amorphous oxide with a metal composition of In:Ga:Zn = 2:2:1, Ga atom (bonded to 4 O at 1.78 to 1.90 Å), no defects, quench #4 by r²SCAN (remark: such values missed their lab check; a learned potential made the glass) => ⁷¹Ga quadrupolar coupling constant C_Q -25.8 MHz, EFG asymmetry parameter η 0.44
InGaZnO$_{4}$ in the amorphous phase, Ga atom (with a share of the trapped electrons; neighbours O at 1.82, 1.87 and 1.94 Å; nearest metal In at 2.57 Å; 2.69 Å from the defect) at an O vacancy holding one H (charge -1; as H on metal; the missing O was bonded to 1 In, 1 Ga and 2 Zn; nearest metals Zn at 1.9 Å, Zn at 2.1 Å, In at 2.7 Å, Ga at 2.7 Å and Zn at 3.1 Å) by LAK on r²SCAN geometries (remark: such values missed their lab check; a learned potential made the glass; metals trap two of the electrons, and in HSE06 such forms are almost never as stable as charge +1; the sign means little, as η is near 1) => ⁷¹Ga quadrupolar coupling constant C_Q -20.7 MHz, EFG asymmetry parameter η 0.87
non-crystalline Ga-Zn oxide of metal composition Ga:Zn = 5:1, Ga atom (bonded to 5 O; to 4 O without the defect; 2.88 Å from the defect) at interstitial H (charge -1; as a hydroxyl; nearest metals Ga at 2.3 Å, Ga at 2.4 Å, Ga at 2.4 Å, Ga at 2.9 Å and Ga at 3.0 Å) by r²SCAN (remark: such values missed their lab check; a learned potential made the glass; metals trap two of the electrons, and in HSE06 such forms are almost never as stable as charge +1) => ⁷¹Ga quadrupolar coupling constant C_Q -8.7 MHz, EFG asymmetry parameter η 0.87
amorphous oxide with a metal composition of In:Ga:Zn = 2:1:1, Ga atom (bonded to 4 O; 2.43 Å from the defect) at interstitial H (charge +1; as a hydroxyl; nearest metals Zn at 2.3 Å, Ga at 2.4 Å, Zn at 2.9 Å, Zn at 3.0 Å and In at 3.0 Å) by HSE06 on r²SCAN geometries (remark: such values missed their lab check; a learned potential made the glass; the structure isn't a minimum in HSE06; the sign means little, as η is near 1) => ⁷¹Ga quadrupolar coupling constant C_Q -10.7 MHz